Simulation summary

## clean iridium (111) surface, ordered monolayer of the phosphonic acid C12H27O3P (R-PO(OH)2 → RPO3* + H2, R = dodecyl), molecular coverage 5.24 nm⁻², 1 per periodic cell
rev-vdW-DF2 results
remark: this kind of calculation missed its lab check; such changes were mostly too negative
change in work function on coating: -2.07 eV

## clean tungsten (110) surface, ordered monolayer of the alcohol C10H5F17O (R-OH → RO* + ½ H2, R = 1H,1H,2H,2H-perfluorodecyl), molecular coverage 2.36 nm⁻², 1 per periodic cell
r²SCAN+rVV10 on rev-vdW-DF2 geometries results
remark: this kind of calculation missed its lab check; such changes were mostly too negative
change in work function on coating: -0.94 eV

## bare α-Al2O3(1-102), ordered monolayer of the alcohol C10H5F17O (R-OH → RO* + H*, R = 1H,1H,2H,2H-perfluorodecyl, H* on a surface anion), 2.74 molecules per nm², 2 per cell
r²SCAN+rVV10 on rev-vdW-DF2 geometries results
remark: this kind of calculation missed its lab check; such changes were mostly too negative
change in work function on coating (the step in the vacuum level, with no band bending): 0.34 eV

## bare Au(111), ordered monolayer of the alcohol C10H5F17O (R-OH → RO* + ½ H2, R = 1H,1H,2H,2H-perfluorodecyl), 3.43 molecules per nm², 1 per cell
r²SCAN+rVV10 on rev-vdW-DF2 geometries results
remark: this kind of calculation missed its lab check; such changes were mostly too negative; without the herringbone reconstruction
change in work function on coating: 1.09 eV

## pristine (1̄11) facet of monoclinic-phase ZrO₂, ordered monolayer of C6H6O (R-OH → RO* + H*, R = phenyl, H* on a surface anion), molecular coverage 2.25 nm⁻², 1 per periodic cell
rev-vdW-DF2 results
remark: this kind of calculation missed its lab check; such changes were mostly too negative
change in work function on coating (the step in the vacuum level, with no band bending): -0.53 eV

## clean rutile TiO₂(110) slab, ordered monolayer of the carboxylic acid C12H24O3 (R-COOH → RCOO* + H*, R = 11-hydroxyundecyl, H* on a surface anion), molecular coverage 5.23 nm⁻², 2 per periodic cell
r²SCAN+rVV10 on rev-vdW-DF2 geometries results
remark: this kind of calculation missed its lab check; sensitive to the slab's thickness; such changes were mostly too negative; not every molecule is bonded to the surface; protons moved, so the layer isn't quite the equation's product
change in work function on coating (the step in the vacuum level, with no band bending): -2.56 eV

## clean rutile SnO₂(110) slab, ordered monolayer of the carboxylic acid C3H6O2 (R-COOH → RCOO* + H*, R = ethyl, H* on a surface anion), molecular coverage 2.33 nm⁻², 1 per periodic cell
rev-vdW-DF2 results
remark: this kind of calculation missed its lab check; sensitive to the slab's thickness; such changes were mostly too negative
change in work function on coating (the step in the vacuum level, with no band bending): -2.16 eV

## bare tetragonal SrTiO3(001), TiO2-ended, ordered monolayer of the amine C12H27N (R-NH2 → RNH2*, R = dodecyl), molecular coverage 3.3 nm⁻², 1 per periodic cell
rev-vdW-DF2 results
remark: this kind of calculation missed its lab check; such changes were mostly too negative
change in work function on coating (the step in the vacuum level, with no band bending): -2.24 eV

## clean aluminum (111) surface, ordered monolayer of the thiol C2H6S (R-SH → RS* + ½ H2, R = ethyl), molecular coverage 4.84 nm⁻², 1 per periodic cell
optB88-vdW on rev-vdW-DF2 geometries results
remark: this kind of calculation missed its lab check; such changes were mostly too negative; noisy by about 0.05 eV; a thicker slab binds a little more weakly
change in work function on coating: -0.88 eV

## clean tantalum (110) surface, ordered monolayer of the thiol C18H38S (R-SH → RS* + ½ H2, R = octadecyl), molecular coverage 5.21 nm⁻², 2 per periodic cell
rev-vdW-DF2 results
remark: this kind of calculation missed its lab check; such changes were mostly too negative
change in work function on coating: -2.59 eV

## bare wurtzite ZnO(101̄0), ordered monolayer of the phosphonic acid C6H6F9O3P (R-PO(OH)2 → RPO3H* + H*, R = 1H,1H,2H,2H-perfluorohexyl, H* on a surface anion), molecular coverage 2.39 nm⁻², 2 per periodic cell
BEEF-vdW on rev-vdW-DF2 geometries results
remark: this kind of calculation missed its lab check; such changes were mostly too negative
change in work function on coating (the step in the vacuum level, with no band bending): 0.99 eV

## clean copper (100) surface, ordered monolayer of the phosphonic acid C6H6F9O3P (R-PO(OH)2 → RPO3H* + ½ H2, R = 1H,1H,2H,2H-perfluorohexyl), molecular coverage 2.63 nm⁻², 1 per periodic cell
rev-vdW-DF2 results
remark: this kind of calculation missed its lab check; such changes were mostly too negative
change in work function on coating: -0.67 eV